* B₂TeF₆ (#4): r2SCAN+rVV10 shear modulus μ 3 GPa, Young modulus 9 GPa
* Nb₄Ru₅Sn₄ (#215): r2SCAN formation energy per atom -0.28 eV per atom
* Li₃Ni₂TiO₆ (#5): r2SCAN+U formation energy per atom -2.12 eV per atom
* CsNbHg₆P₁₃ (#147): r2SCAN+rVV10 calculated electronic band gap 0.25 eV
* GeTa2Te2 (R-3m): a learned potential, on a structure that the potential relaxed and DFT didn't MLIP-relaxed volume (no DFT relaxation) 23.11 Å^3/atom, ΔE_f with both energy and relaxation from an ML potential instead of DFT -0.233 eV per atom, machine-learned force field energy above the hull of competing phases (MLFF-optimised geometry, not optimised by DFT) 232 meV per atom
* Ac₂O₂Te (#139): r2SCAN density ρ 8.24 g/cc, energy above the convex hull of competing phases -242 meV per atom, cohesive energy (E_coh) 6.28 eV per atom
* CsTa₁₄W₂Si₁₆N₄₀ (#38): r2SCAN shear modulus μ 47 GPa, Young modulus 119 GPa
* Li4Ca3Ge2N6 (C2/m): HISS calculated electronic band gap at the HISS level 4.66 eV, calculated excess of the smallest direct bandgap over the fundamental bandgap at the HISS level 0.08 eV